Within HSE06 hybrid DFT, TiIrRhPt in Pmmm (+1.5% uniaxial strain along [100]) is found to have a density of states within about 0.2 eV of the Fermi level of 0.305 states/eV per atom, a mean Fermi velocity of 7.036 10⁵ m/s, an energy relative to the unstrained cell of 3.615 meV/atom and a uniaxial stress, positive in tension of 5.380 GPa. VTaHf2C4 in I4/mmm, No. 139 (on the lattice of Hf2TaNbC4) was studied in HSE06 hybrid DFT, where its density of states within about 0.2 eV of the Fermi level equals 0.327 states/eV per atom. IrLa in Cmcm, No. 63 was studied in vdW-DF-cx, where its density of states within about 0.2 eV of the Fermi level equals 0.282 states/eV per atom and its mean Fermi velocity equals 2.954 10⁵ m/s. Within r2SCAN-L, SnCu2Te3 in Imm2, No. 44 (+0.8% biaxial strain in the (001) plane) is found to have a density of states within about 0.2 eV of the Fermi level of 0.114 states/eV per atom. Within DFT (PBEsol), Ga3Ag2Ca in P6/mmm, No. 191 (on the lattice of CaCu2Ga3) is found to have a density of states within about 0.2 eV of the Fermi level of 0.234 states/eV per atom. Ca4SbAs in P4/mmm, No. 123 was studied in r2SCAN meta-GGA, where its density of states within about 0.2 eV of the Fermi level equals 0.425 states/eV per atom, its Drude plasma energy (mean over directions) equals 3.082 eV, its Drude plasma energy (in the basal plane) equals 3.041 eV, its Drude plasma energy (along c) equals 3.164 eV, its resistivity times mean free path, ρλ (mean over directions) equals 27.12 10⁻¹⁶ Ω m² and its resistivity times mean free path, ρλ (in the basal plane) equals 27.56 10⁻¹⁶ Ω m². Within HSEsol, YTi2S in R3m, No. 160 (on the lattice of Ti2InS) is found to have a density of states within about 0.2 eV of the Fermi level of 0.580 states/eV per atom and a mean Fermi velocity of 3.469 10⁵ m/s. Co2EuGe2 in I4/mmm, No. 139 was studied in r2SCAN meta-GGA, where its density of states within about 0.2 eV of the Fermi level equals 0.825 states/eV per atom, its spin polarisation near the Fermi level equals 55.62 % and its largest spin moment on one atom equals 6.774 μB. PtGe in P213 was studied in WC (remark: doubtful), where its density of states within about 0.2 eV of the Fermi level equals 0.352 states/eV per atom. Cu2AgZn in P4/mmm was studied in DFT (PBEsol), where its density of states within about 0.2 eV of the Fermi level equals 0.287 states/eV per atom, its shear modulus (Hill average) equals 30.87 GPa, its Young's modulus (Hill average) equals 86.16 GPa, its elastic constant C11 equals 145.8 GPa, its elastic constant C12 equals 129.1 GPa and its elastic constant C13 equals 136.3 GPa. Within r2SCAN+SOC, Mo2W3C5 in P-6m2, No. 187 is found to have a density of states within about 0.2 eV of the Fermi level of 0.164 states/eV per atom. MoP in P-6m2, No. 187 was studied in N12, where its density of states within about 0.2 eV of the Fermi level equals 0.386 states/eV per atom and its mean Fermi velocity equals 6.261 10⁵ m/s. Within DFT-LDA, PtCoHf2Ge2 in P3m1, No. 156 is found to have a density of states within about 0.2 eV of the Fermi level of 0.485 states/eV per atom. Al2CoMo in P4/mmm, No. 123 was studied in DFT-LDA (remark: not the ground state; doubtful), where its density of states within about 0.2 eV of the Fermi level equals 0.882 states/eV per atom and its mean Fermi velocity equals 2.692 10⁵ m/s. PbAu3Sr2 in R-3m, No. 166 (on the lattice of Sr2Au3Ge) was studied in DFT (PBEsol) (remark: doubtful), where its density of states within about 0.2 eV of the Fermi level equals 0.390 states/eV per atom. Within r2SCAN+D3(BJ), Ti2ZrSe6 in P-3m1, No. 164 is found to have a density of states within about 0.2 eV of the Fermi level of 0.151 states/eV per atom. Within r2SCAN meta-GGA, Ga5IrTi3 in P-62m, No. 189 (on the lattice of Zr3IrGa5) is found to have a density of states within about 0.2 eV of the Fermi level of 0.609 states/eV per atom. Within PBEsol+SOC, GaZnPdIr in F-43m, No. 216 is found to have a density of states within about 0.2 eV of the Fermi level of 0.399 states/eV per atom and a mean Fermi velocity of 5.767 10⁵ m/s. Within r2SCAN meta-GGA, Cd2ZnLa3 in P4/mmm, No. 123 (on the lattice of La3ZnIn2) is found to have a density of states within about 0.2 eV of the Fermi level of 1.067 states/eV per atom, a Drude plasma energy (mean over directions) of 3.457 eV, a Drude plasma energy (in the basal plane) of 3.415 eV, a Drude plasma energy (along c) of 3.540 eV, a resistivity times mean free path, ρλ (mean over directions) of 16.61 10⁻¹⁶ Ω m² and a resistivity times mean free path, ρλ (in the basal plane) of 16.43 10⁻¹⁶ Ω m². Ti2ZnN in P63/mmc was studied in r2SCAN+rVV10, where its density of states within about 0.2 eV of the Fermi level equals 0.492 states/eV per atom. Within HSE06 hybrid DFT, PbSiGe2 in C2/m, No. 12 (+1% uniaxial strain along [010]) is found to have a density of states within about 0.2 eV of the Fermi level of 0.021 states/eV per atom, an energy relative to the unstrained cell of 0.776 meV/atom and a uniaxial stress, positive in tension of 1.015 GPa. Within r2SCAN meta-GGA, HfZrB2 in P4/mmm (on the lattice of HfZrC2) is found to have a density of states within about 0.2 eV of the Fermi level of 0.472 states/eV per atom and a mean Fermi velocity of 7.482 10⁵ m/s. HRhTe2 in Pmn21, No. 31 was studied in rVV10, where its density of states within about 0.2 eV of the Fermi level equals 0.346 states/eV per atom, its shear modulus (Hill average) equals 17.93 GPa, its Young's modulus (Hill average) equals 44.84 GPa and its Poisson's ratio (Hill average) equals 0.251. Cu2ZnPbS2Se2 in Fmm2 (on the lattice of Cu2ZnGeS2Se2) was studied in AM05, where its density of states within about 0.2 eV of the Fermi level equals 0.213 states/eV per atom. W2B3 in Imm2, No. 44 was studied in DFT (PBEsol), where its density of states within about 0.2 eV of the Fermi level equals 0.262 states/eV per atom, its shear modulus (Hill average) equals 239.5 GPa, its Young's modulus (Hill average) equals 582.8 GPa, its Poisson's ratio (Hill average) equals 0.217, its longitudinal speed of sound in a polycrystal equals 6.921 km/s and its transverse speed of sound in a polycrystal equals 4.162 km/s. LaScNi2Sn2 in P-3m1 was studied in DFT (PBEsol), where its density of states within about 0.2 eV of the Fermi level equals 0.490 states/eV per atom, its shear modulus (Hill average) equals 48.18 GPa, its Young's modulus (Hill average) equals 123.8 GPa, its elastic constant C11 equals 182.9 GPa, its elastic constant C12 equals 89.60 GPa and its elastic constant C13 equals 50.86 GPa. AuMgSr2 in R3m, No. 160 was studied in MS-B86bl, where its density of states within about 0.2 eV of the Fermi level equals 0.729 states/eV per atom and its mean Fermi velocity equals 4.814 10⁵ m/s. CGeSi6 in Amm2, No. 38 was studied in r2SCAN meta-GGA, where its density of states within about 0.2 eV of the Fermi level equals 0.066 states/eV per atom. Within MS-PBEl, W2TaMo3 in P2/m is found to have a density of states within about 0.2 eV of the Fermi level of 0.407 states/eV per atom. Within LDA (VWN), Ta2VC in P63/mmc is found to have a density of states within about 0.2 eV of the Fermi level of 1.087 states/eV per atom. Pt3Au5 in P4/mmm, No. 123 was studied in vdW-DF3-opt2, where its density of states within about 0.2 eV of the Fermi level equals 0.513 states/eV per atom. In4Cu in Pm-3m, No. 221 was studied in r2SCAN meta-GGA (remark: doubtful), where its density of states within about 0.2 eV of the Fermi level equals 0.369 states/eV per atom.